DFT results

## HI/Co(0001) adsorption system
detailed balance with unit sticking on optB88-vdW//rev-vdW-DF2 results
remark: the same calculation in rev-vdW-DF2 missed its lab check on binding energies
log10 of the rate constant for desorption in s⁻¹ at 200 °C: 9.1
log10 of the rate constant for desorption in s⁻¹ at 300 °C: 10.1
log10 of the rate constant for desorption in s⁻¹ at 400 °C: 10.7

## aqueous HF + H3O⁺ etch step on SiN_x (cage cluster Si4(NH)6, Si-N bond broken at corner SiH-NH, other corners H-passivated), microsolvated by 3 additional H2O, c(preassociated etchant) = 1 mol/L, associative path
ωB97M-V/SMD//B3LYP-D4 results
remark: this method missed its lab check; in ωB97M-V/SMD it lies below a neighboring minimum, so is no barrier from that side
ΔG_TS1 vs. isolated reactants (Si–F bond making plus 3 H transfers, T = 25 °C): -23.4 kJ/mol
Gibbs free energy change ΔG on going from the separated reactants to the second TS (Si–N scission) at 25 °C: -92.5 kJ/mol